Calculated properties

[r²SCAN] bixbyite In₂O₃ (Ia3̄), complex formed by substitutional N on the O site and substitutional Al on the In site, charge +2, C1 symmetry, local vibrational mode: the highest of 3 found about its light atoms, mainly a stretch of O-N: fraction of the mode's kinetic energy localized on the defect's N atom = 0.52, fractional contribution to the kinetic energy of the mode from one oxygen atom located 1.38 Å from the defect nitrogen = 0.47, angular deviation from ⟨111⟩ of the motion of the nitrogen atom in the defect = 14 deg
[HSE06 on r²SCAN geometries] a-In–Ga–Zn–O with cation ratio In:Ga:Zn = 1:3:6, O atom (bonded to 1 Ga and 3 Zn; 3.20 Å from the defect) at an O vacancy (charge +2; the missing O was bonded to 1 Ga and 3 Zn; nearest metals Zn at 2.3 Å, Zn at 2.5 Å, Zn at 2.6 Å, Ga at 2.8 Å and Zn at 3.2 Å) (remark: such values missed their lab check; a learned potential made the glass; includes a lasting rearrangement of the glass): ¹⁷O quadrupole coupling C_Q (eQV_zz/h) = -2.10 MHz
[RPBE//rev-vdW-DF2] the reaction TiCpCl3(g) + 7/4 N2H4(g) → TiN(s) + CpH(g) + 3/4 N2(g) + 3 HCl(g) + NH3(g) (remark: this method missed its lab check, putting depositions too far uphill): electronic energy change of the reaction, ΔE = -0.14 eV, Gibbs reaction energy at 200 °C, all gases at 1 bar each = -2.52 eV, Gibbs reaction energy at 300 °C, all gases at 1 bar each = -2.91 eV, Gibbs reaction energy at 400 °C, all gases at 1 bar each = -3.30 eV
[harmonic transition-state theory on r²SCAN+rVV10//rev-vdW-DF2] elementary step HCN* → CH* + N* on Si-terminated WSi₂(112) (tetragonal phase) at an initial N* coverage of 12.1 nm⁻², 1.24 nm² cell (remark: the same calculation in rev-vdW-DF2 missed its lab check on clean surfaces' barriers; the surface itself rearranges; the layer rearranges into a higher form than its reference, and a lower one may exist; the layer has a lower arrangement that the search missed; the barrier may be too high, as the path starts above the reactants' lowest state; the saddle has no imaginary mode on a rigid slab; counts from the reactant's rearranged layer; the top may be too high, as its layer is in a higher form than the reactant's; may include a further rebuilding of the surface; a lower path, on which other bonds change too, may exist; the barrier may be too low, as DFT didn't follow the whole path): base-10 logarithm of the per-site reverse rate constant in s⁻¹ at 300 °C and unit coverages = -9.3
[PBEsol ΔSCF on r²SCAN geometries] monoclinic HfO2 (P21/c), Ba on Hf's site next to interstitial F, charge -1, on the O site with 3 Hf at 2.04 to 2.14 Å, atom: Ba with 7 O at 2.41 to 2.70 Å and 1 F at 2.42 Å, part of the defect (remark: such values missed their lab check, which had only other elements): Ba 3d core-level binding energy shift relative to substitutional Ba on the Hf site in charge state -2 = 0.45 eV
[HSE06] C on Si's site near the interface of SiO2 on the polar faces of 4H-SiC (model 3), 1.7 Å into the amorphous SiO2 from interface 1, the Si face, (0001), of 4H-SiC against SiO2, at a site bonded to 4 O (remark: one site in one model; one charge is only metastable; this method missed its lab check): 0/-2 trap level above the valence band edge of amorphous SiO₂ = 5.90 eV, (0/-2) charge transition level below the CBM of amorphous SiO₂ = 1.57 eV
[RPBE + transition-state theory with a kT/h prefactor] near-interface Ga dangling bond backed by three N, SiO₂ on the polar faces of Al₀.₂₅Ga₀.₇₅N, 0.6 Å into the Al0.25Ga0.75N from interface 1, the metal face, (0001), of Al0.25Ga0.75N against SiO2, total charge 0, reaction: Ga-H + H′2 → Ga-H′ + HH′ (remark: one path at one site in one model; more than one step, with one saddle converged; not checked against measurements): log₁₀ of the forward reaction rate (s⁻¹) including zero-point energy at 125 °C = 5.8, log₁₀ of the forward reaction rate (s⁻¹) including zero-point energy at 400 °C = 8.9, log10 k_−1 (k_−1 in s⁻¹, reverse step, ZPE-corrected) at 125 °C = 5.9, log10 k_−1 (k_−1 in s⁻¹, reverse step, ZPE-corrected) at 400 °C = 9.0
[HSE06] alpha-Al₂O₃, substitutional Ag on the Al site, charge +1, spin 1/2, about C1 symmetry, nucleus: O with 3 Al at 1.83 to 1.94 Å and 1 Ag at 2.07 Å, 2.07 Å from the atom with the most spin: isotropic ¹⁷O HFCC = -61.2 MHz, A_dip(¹⁷O) (A∥ = A_iso + 2A_dip) = -39.3 MHz, eQV_zz/h at the ¹⁷O nucleus = -4.17 MHz, η_EFG = 0.72, spin-up minus spin-down electron count in the atom's Voronoi cell = 0.224 electrons, s contribution to the site's PAW-sphere spin magnetisation = 0.009 electrons
[PBEsol on HSE06 geometries] zincite (ZnO), complex formed by substitutional Na on the Zn site and substitutional N on the O site, charge -1, spin 1/2, about C3v symmetry, nucleus: Na with 3 O at 2.16 to 2.17 Å and 1 N at 2.30 Å, part of the defect, 2.3 Å from the atom with the most spin (remark: the isotropic part lacks core polarization): isotropic part of the sodium-23 hyperfine tensor = 28.1 MHz, ²³Na axial hyperfine parameter b (with A∥ = a + 2b) = 8.50 MHz
[HISS] 4H-SiC, complex formed by a missing C atom and substitutional Al on the Si site, on the hexagonal site of C and the quasi-cubic site of Si, net spin 1 μB at charge 0 and 0 μB at charge -1 (remark: the spin is unsure; such values missed their lab check): lattice relaxation energy in charge state 0, starting from the relaxed structure of charge state -1 = 0.66 eV, SHR in charge state 0, from the geometry of charge state -1 = 16, effective harmonic phonon energy of the q = 0 potential energy curve in the 0/-1 configuration coordinate diagram = 37 meV, lattice relaxation energy in charge state -1, starting from the relaxed structure of charge state 0 = 0.53 eV, SHR in charge state -1, from the geometry of charge state 0 = 12, effective harmonic phonon energy of the q = -1 potential energy curve in the 0/-1 configuration coordinate diagram = 38 meV
[r²SCAN+rVV10] α-cristobalite SiO₂(101) with a single-silanol density of 4.9 nm⁻², band of the torsion of OH bonded to Si (one mode per cell) at the reacting site after the step O-SiMe3* + ZrCl4 → O-ZrCl3* + SiMe3Cl (earlier: SiMe3(NMe2) binds at O-H and loses NMe2 as HNMe2), 1.6 nm² cell (remark: not checked against measurements; the product may have lower forms): infrared intensity I⊥ (per cell, field perpendicular to the surface plane) = 2.9 km/mol
[PBEsol ΔSCF on r²SCAN+rVV10 geometries] Ru(0001)-(2×2) with 0.25 ML of O in hcp sites, C atom (bonded to 3 H and C; C-C 1.53 Å; one of 3 alike) of intact adsorbed Hf(NEtMe)4, coverage 0.57 per nm² (remark: its lab check passed, but had no case like this; the hole is probably overscreened in this small cell; a charge-transfer final state, so the main line may lie higher): C 1s core-level binding energy relative to EF (calibrated against one experimental peak) = 285.64 eV
[G0W0@ωB97X-D3(BJ)//ωB97X-D3(BJ)] gaseous W(PF3), name: (trifluorophosphine)tungsten (remark: not checked against measurements; a ground state's spin is unsure): binding energy of occupied level 13, counted from the highest, with levels of like energy grouped = 17.8 eV, binding energy of occupied level 14, counted from the highest, with levels of like energy grouped = 18.5 eV, binding energy of occupied level 15, counted from the highest, with levels of like energy grouped = 21.7 eV, binding energy of occupied level 16, counted from the highest, with levels of like energy grouped = 37.3 eV, binding energy of occupied level 17, counted from the highest, with levels of like energy grouped = 38.8 eV
[LAK on r²SCAN geometries] amorphous Ga-Zn mixed oxide with a molar Ga-to-Zn ratio of 1:1, Ga atom (bonded to 4 O; 3.84 Å from the defect) at an O vacancy (charge +2; the missing O was bonded to 1 Ga and 3 Zn; nearest metals Ga at 2.2 Å, Zn at 2.7 Å, Zn at 2.8 Å, Zn at 2.8 Å and Zn at 3.1 Å) (remark: such values missed their lab check; a learned potential made the glass; includes a lasting rearrangement of the glass): ⁷¹Ga C_Q = 17.8 MHz
[PBEsol at r²SCAN's lattice] beta-Ga₂O₃, complex formed by interstitial O and substitutional Ge on the Ga site, charge +1, at a 6-fold site of Ga and a 3-fold site of O, C1 symmetry, local vibrational mode: the only one, mainly a stretch of O-O (remark: its lab check passed, but had no case like this): harm. freq. = 1021 cm⁻¹
[LAK on r²SCAN geometries] a-In–Ga–Zn–O with cation ratio In:Ga:Zn = 2:1:3, In atom (neighbours O at 2.08, 2.10, 2.15, 2.23, 2.25 and 2.43 Å; nearest metal Zn at 2.83 Å; 2.58 Å from the defect) at interstitial H (charge +1; as a hydroxyl; nearest metals In at 2.6 Å, Ga at 2.6 Å, In at 2.7 Å, In at 3.1 Å and In at 3.2 Å) (remark: such values missed their lab check, which had only other elements; a learned potential made the glass; includes a lasting rearrangement of the glass): ¹¹⁵In quadrupolar coupling constant C_Q = 251 MHz, quadrupolar asymmetry = 0.59
[r²SCAN+rVV10] hydroxylated, reconstructed tetragonal SrTiO₃(001) with a SrO termination, twofold Sr-bridging OH and lattice OH, following replacement of 1.7 OH per nm² by F, 1.21 nm² cell (remark: from a provisional projection): initial-state average ICOHP of the back bonds to O left unbroken, for surface Sr that gains 1 added F neighbours = -0.72 eV, average Sr-O back-bond ICOHP after surface modification (unbroken bonds, surface Sr with 1 added F) = -0.71 eV
[RPBE on rescaled PBEsol geometries] Fe (Im3̄m), cleavage fracture on a (100) plane decorated with As_Fe substitutional defects, 3.22 As per nm² or 1 per 4 primitive cells of the plane, neutral cell, cut between atomic planes 1.39 Å apart (remark: not checked against measurements): relaxed work of separation W_sep (both surfaces combined) = 3.62 J/m2
[r²SCAN+rVV10 on rev-vdW-DF2 geometries] unfunctionalized RuAl(110), ordered monolayer of the thiol C2H6S (R-SH → RS* + ½ H2, R = ethyl), 3.19 molecules per nm², 2 per cell (remark: this kind of calculation missed its lab check; r2SCAN+rVV10's magnetism here may be an artefact; such changes were mostly too negative): work-function modification Δϕ due to the coating = -1.09 eV
[RPBE//rev-vdW-DF2] CH3CHI adsorbed on Rh(111) precovered with 9.9 CO per nm², 1.01 nm² cell (remark: the same calculation in rev-vdW-DF2 missed its lab check on clean surfaces; the layer rearranges into a higher form than its reference, and a lower one may exist; an adsorbed state may be short-lived): formation energy (gas-phase references: CH₄, HI, H₂) = 3.88 eV
[HISS] substitutional fluorine impurity (F_O) in low-density (4.75 g cm⁻³) amorphous InGaZnO₄, at an O site originally bonded to Ga at 1.83 Å, In at 2.10 Å, In at 2.21 Å (remark: a learned potential made the glass; not checked against measurements; one site in one model): Fermi level, counted upwards from the conduction band minimum, at which the ion takes two electrons and parts into a neutral O vacancy and a distant ion (charge +1) = 0.04 eV
[r²SCAN] amorphous Ga-Zn mixed oxide with a molar Ga-to-Zn ratio of 1:2, O atom (bonded to 2 Ga and 1 Zn; 3.09 Å from the defect) at interstitial H (charge -1; as H on metal; nearest metals Ga at 1.6 Å, Ga at 2.4 Å, Zn at 3.0 Å, Zn at 3.2 Å and Zn at 3.3 Å) (remark: such values missed their lab check; a learned potential made the glass; usually not the lowest form at this charge; includes a lasting rearrangement of the glass): ¹⁷O quadrupole coupling C_Q (eQV_zz/h) = 5.82 MHz, quadrupolar asymmetry = 0.29
[r²SCAN] Al₃Os₂ (I4/mmm), freestanding [110]-oriented nanowire, 0.77 nm in diameter,, 15 atoms per repeat, as Al9Os6, in a competing spin state with moments of up to 0.4 μB that sum to 2.35 μB (remark: magnetic here, unlike the bulk, perhaps spuriously): total energy per 15-atom cell referenced to the spin configuration whose moments reach 0.29 μB and add up to 1.11 μB = 0.005 eV
[r²SCAN on r²SCAN+rVV10 geometries] amorphous-phase CaMgSi₂O₆, one H2O molecule, at one cell's bottleneck, in a ring of 3 Ca, 1 Mg, 2 Si and 6 O atoms, centred 1.14 Å from the nearest atom of the undisturbed glass, closest contact H to O 1.37 Å (remark: not checked against measurements; a learned potential made the glass; bonds of the glass change; for the intact gas, which may also react with the glass; a lower path may be missing): activation energy for permeation, from the gas phase to the top of the easiest path through the glass = 1.56 eV, percolation barrier for diffusion through the glass, measured from the deepest site = 2.39 eV
[harmonic transition-state theory on RPBE//rev-vdW-DF2] Ni(CH₂CHCH₂)₂* ⟶ Ni(CH₂CHCH₂)* + CH₂CHCH₂* on Al/Ni-terminated NiAl(110) with a CH₃ areal density of 6.4 per nm², 0.94 nm² cell (remark: the barrier may be far too high, as the path may not begin at the reactant's lowest pose; the layer rearranges into a higher form than its reference, and a lower one may exist; may be too fast, as any rise to the separated fragments isn't counted): common logarithm of the reaction probability per surface collision from the gas phase at 300 °C, layer blocking not included = -28.8
[r²SCAN] amorphous In-Ga mixed oxide with a molar In-to-Ga ratio of 1:1, O atom (bonded to 2 In and 2 Ga; 2.85 Å from the defect) at an O vacancy (charge +2; the missing O was bonded to 3 In and 1 Ga; nearest metals In at 2.4 Å, In at 2.4 Å, Ga at 2.5 Å, In at 2.6 Å and Ga at 3.1 Å) (remark: such values missed their lab check; a learned potential made the glass; includes a lasting rearrangement of the glass): ¹⁷O quadrupole coupling C_Q (eQV_zz/h) = 1.89 MHz, quadrupolar asymmetry = 0.14
[r²SCAN+rVV10] amorphous-phase La₂Hf₂O₇, reaction La-O + NH3 → La-NH2 + H-O of one molecule with one La-O bond, at one 2.41 Å bond picked for a low transition state and for a low product, with the attacked La bonded to 6 O, and the leaving O to 1 Hf and 2 La at angles of 86° and 117° to the bond, with the molecule beside it, before it reacts (remark: a learned potential made the glass; other bonds change too): Bader charge on La at the site of attack = 2.13 e, Bader charge on the leaving O atom = -1.36 e, QTAIM charge of the molecule's N atom = -1.42 e, atoms-in-molecules (AIM) net charge of the transferred hydrogen = 0.45 e
[r²SCAN+rVV10] Ir(111) (clean), band of the antisymmetric C-H stretch of CH2 bonded to C and Ir (one mode per cell) at the reacting site after the step ZnEt* → Zn* + Et* (earlier: ZnEt2 dissociates at its bond to Et), 1.0 nm² cell (remark: such values missed their lab check in r2SCAN+rVV10; noisy force constants; the product may have lower forms): harm. freq. = 3053 cm⁻¹, anharmonicity-corrected wavenumber (Morse model) = 2916 cm⁻¹, harmonic frequency ω of the deuterated analog (D for H) = 2263 cm⁻¹
[HSE06-D3(BJ)//r²SCAN+rVV10] bare GaP (110) surface, reaction H2Se(g) → SeH* + H* (dissociative adsorption; SeH goes to the Ga atom and H to the P atom) at two bonded surface atoms (bare Ga and bare P), 1.25 nm² cell (remark: r2SCAN+rVV10 missed its lab check on barriers): barrier height ΔE‡ referenced to the adsorbed reactant state = 0.74 eV, ΔETS (vs. separated reactants) = -0.37 eV, activation barrier for the reverse reaction = 1.20 eV
[PW6B95-D3(BJ)//ωB97X-D3(BJ)] intermediate in the insertion reaction RhCl(CO)₂ + GeH₂ → Rh(GeH₂Cl)(CO)₂ in the gas phase, singlet, with both the old and the new bonds, off the path (remark: not checked against measurements): enthalpy minus the summed enthalpies of the isolated reactants, all at 298 K = -219.0 kJ/mol
[harmonic transition-state theory on rev-vdW-DF2] Al(C₂H₅)Cl(ads) → Al(C₂H₅)(ads) + Cl(ads) on Al-terminated D023-ZrAl₃(110) (remark: this method missed its lab check on barriers): log10 of the rate constant of the forward reaction in s⁻¹ at 200 °C = 11.4, log10 of the rate constant of the forward reaction in s⁻¹ at 300 °C = 11.6, log10 of the rate constant of the forward reaction in s⁻¹ at 400 °C = 11.8, base-10 logarithm of the per-site reverse rate constant in s⁻¹ at 300 °C and unit coverages = 11.2
[LAK on r²SCAN geometries] amorphous Ga-Zn mixed oxide with a molar Ga-to-Zn ratio of 5:1, Ga atom (bonded to 4 O at 1.82 to 1.87 Å) (the higher in coupling of 2 such), defect-free, quenched sample 5 (remark: such values missed their lab check; a learned potential made the glass): ⁷¹Ga C_Q = 20.1 MHz